Calculated properties

r²SCAN + SOC predicts that electron carriers in BaHfB₂O₆ in R-3c, No. 167 has a Seebeck coefficient at 600 K (doping 1e+18 per cm³) of -617 μV/K, a Seebeck coefficient at 600 K (doping 1e+19 per cm³) of -419 μV/K, a Seebeck coefficient at 600 K (doping 1e+20 per cm³) of -227 μV/K and a Seebeck coefficient at 600 K (doping 1e+21 per cm³) of -77 μV/K. r²SCAN predicts that BiMg2SbO6 in R3 has a powder d of 2.33 pm/V, a largest d with pump and harmonic polarised alike of 3.94 pm/V and a Miller ratio of 0.057 pm/V. r²SCAN gives Tb₂CuS₂O₁₂H₄ in P2₁/c, No. 14 an isochoric specific heat at 298 K of 0.500 J/(g K). r²SCAN gives YScB₂O₆ in R-3, No. 148 a rms displacement at 298 K (Y, c) of 0.069 Å, a rms displacement at 298 K (Y, perpendicular to c) of 0.077 Å, a rms displacement at 298 K (Sc, c) of 0.070 Å, a rms displacement at 298 K (Sc, perpendicular to c) of 0.068 Å, a rms displacement at 298 K (B, c) of 0.079 Å and a rms displacement at 298 K (B, perpendicular to c) of 0.069 Å. HSE06 gives HfI₄ in C2/c, No. 15 an electronic permittivity of 4.57, a refractive index of 2.14, a birefringence of 0.113, a reflectance below the gap of 0.132 and an electronic polarisability of 26.2 Å³ per formula unit. r²SCAN+U predicts that WCoSmNaO₆ in P2₁, No. 4 has an isochoric specific heat at 298 K of 0.383 J/(g K). r²SCAN gives Sc₂VO₈As in I-4m2, No. 119 (at 300 K) a cubic forces at classical thermal displacements percent of harmonic of 14, a four phonon percent of heat carrying phonons scattering of 11 and a tunnelling percent of conductivity of 16. HSE06 + SOC predicts that electron carriers in InCuTeS in Cc, No. 9 has a highest power factor over relaxation time (300 K) of 1.3 ×10¹⁰ W/(m K² s), a highest power factor over relaxation time (600 K) of 5.0 ×10¹⁰ W/(m K² s) and a highest power factor over relaxation time (900 K) of 12 ×10¹⁰ W/(m K² s). r²SCAN + SOC predicts that electron carriers in trigonal Ge₂Sb₂Te₅ (remark: The undoped crystal's own electrons and holes change the coefficient by 10 μV/K or more up to 10¹⁹ per cm³ at 300 K, up to 10²⁰ at 600 K and up to 10²¹ at 900 K, and the second set's often at heavier doping and lower temperature too. Those values, of which some even have their sign reversed, hang on the gap, and on giving electrons and holes the same relaxation time. r2SCAN usually makes a gap too narrow. HSE06 gives these bands a gap of 0.09 eV) has a highest power factor over relaxation time (300 K) of 26 ×10¹⁰ W/(m K² s), a highest power factor over relaxation time (600 K) of 37 ×10¹⁰ W/(m K² s) and a highest power factor over relaxation time (900 K) of 44 ×10¹⁰ W/(m K² s). r²SCAN + SOC predicts that electron carriers in AgLa₅S₈ in I-4, No. 82 has a Seebeck coefficient at 900 K (doping 1e+18 per cm³) of -649 μV/K, a Seebeck coefficient at 900 K (doping 1e+19 per cm³) of -451 μV/K, a Seebeck coefficient at 900 K (doping 1e+20 per cm³) of -261 μV/K and a Seebeck coefficient at 900 K (doping 1e+21 per cm³) of -116 μV/K. r²SCAN gives SmKP₂S₆ in P2₁, No. 4 (at 300 K) a lattice thermal conductivity of 1.1 W/(m K), an isotopically pure lattice thermal conductivity of 1.1 W/(m K), a lattice thermal conductivity in 100 nm grains of 0.80 W/(m K), a lattice thermal diffusivity of 0.74 mm²/s, an isochoric heat capacity of 1.46 MJ/(m³ K) and a heat capacity weighted anharmonic linewidth percent of frequency of 2.5. r²SCAN predicts that VSrOSe₂ in C2/m, No. 12 has a nearest neighbours (V–O) of 1.78 Å, a nearest neighbours (Sr–O) of 2.49 Å and a nearest neighbours (V–Se) of 2.52 Å. HSE06 + SOC gives electron carriers in GaInAg₂O₄ in P-3m1, No. 164 a Seebeck coefficient at 600 K (doping 1e+18 per cm³) of -446 μV/K, a Seebeck coefficient at 600 K (doping 1e+19 per cm³) of -252 μV/K and a Seebeck coefficient at 600 K (doping 1e+20 per cm³) of -95 μV/K. r²SCAN+U gives IrNi₂MgO₆ in R3, No. 146 (at 300 K) a lattice thermal conductivity of 11 W/(m K), an isotopically pure lattice thermal conductivity of 11 W/(m K), a lattice thermal conductivity in 100 nm grains of 6.2 W/(m K), a lattice thermal diffusivity of 3.6 mm²/s, an isochoric heat capacity of 3.07 MJ/(m³ K) and a heat capacity weighted anharmonic linewidth percent of frequency of 1.4. r²SCAN+U predicts that FeBa₂SbO₆ in Fm-3m, No. 225 (at 600 K) has a cubic forces at classical thermal displacements percent of harmonic of 25, a four phonon percent of heat carrying phonons scattering of 12 and a tunnelling percent of conductivity of 14. r²SCAN+U gives ilmenite-type MnMgO₃ a rms displacement along one axis at 0 K (Mg) of 0.049 Å, a rms displacement along one axis at 0 K (Mn) of 0.034 Å and a rms displacement along one axis at 0 K (O) of 0.051 Å. HSE06 + SOC predicts that electron carriers in Cu₂SO₄ in Fddd, No. 70 has a Seebeck coefficient at 300 K (doping 1e+18 per cm³) of -471 μV/K, a Seebeck coefficient at 300 K (doping 1e+19 per cm³) of -276 μV/K, a Seebeck coefficient at 300 K (doping 1e+20 per cm³) of -108 μV/K and a Seebeck coefficient at 300 K (doping 1e+21 per cm³) of -27 μV/K. HSE06 + SOC predicts that p-type carriers in WZ GaAs has a Seebeck coefficient at 600 K (doping 1e+18 per cm³) of 503 μV/K, a Seebeck coefficient at 600 K (doping 1e+19 per cm³) of 313 μV/K, a Seebeck coefficient at 600 K (doping 1e+20 per cm³) of 155 μV/K and a Seebeck coefficient at 600 K (doping 1e+21 per cm³) of 60 μV/K. r²SCAN predicts that ordered Mg₀.₁₂₅Zn₀.₈₇₅O in Cm, No. 8 has a rms displacement along one axis at 298 K (Mg) of 0.082 Å, a rms displacement along one axis at 298 K (Zn) of 0.086 Å and a rms displacement along one axis at 298 K (O) of 0.084 Å. r²SCAN + SOC gives Ga₂MgBa₂P₄ in C2/m, No. 12 (remark: The undoped crystal's own electrons and holes change the coefficient by 10 μV/K or more up to 10¹⁹ per cm³ at 600 K and up to 10²⁰ at 900 K, and the second set's often at heavier doping and lower temperature too. Those values, of which some even have their sign reversed, hang on the gap, and on giving electrons and holes the same relaxation time. r2SCAN usually makes a gap too narrow. HSE06 gives these bands a gap of 0.91 eV) a undoped Seebeck coefficient (300 K) of -197 μV/K, a undoped Seebeck coefficient (600 K) of -104 μV/K and a undoped Seebeck coefficient (900 K) of -70 μV/K. r²SCAN+rVV10 gives InAsS3 in Pnma a rms displacement along one axis at 298 K (In) of 0.122 Å, a rms displacement along one axis at 298 K (As) of 0.134 Å and a rms displacement along one axis at 298 K (S) of 0.123 Å. r²SCAN + SOC gives electron carriers in HgCu₂SiTe₂S₂ in C2, No. 5 (remark: The undoped crystal's own electrons and holes change the coefficient by 10 μV/K or more up to 10¹⁸ per cm³ at 600 K and up to 10¹⁹ at 900 K, and the second set's often at heavier doping and lower temperature too. Those values hang on the gap, and on giving electrons and holes the same relaxation time. r2SCAN usually makes a gap too narrow. HSE06 gives these bands a gap of 0.96 eV) a Seebeck coefficient at 300 K (doping 1e+18 per cm³) of -230 μV/K, a Seebeck coefficient at 300 K (doping 1e+19 per cm³) of -107 μV/K and a Seebeck coefficient at 300 K (doping 1e+20 per cm³) of -67 μV/K. r²SCAN+rVV10 gives AlSe in P-6m2 a highest phonon frequency of 461 cm-1, a mean phonon frequency of 218 cm-1, a Debye temperature of the mean phonon frequency of 418 K, a widest phonon gap of 87 cm-1, a zero point energy of 40.5 meV/atom and an isochoric specific heat at 298 K of 0.420 J/(g K). r²SCAN+rVV10 gives CaRbBr₃ in Pnma, No. 62 (remark: without LO-TO splitting) a top optical phonon of 221 cm⁻¹.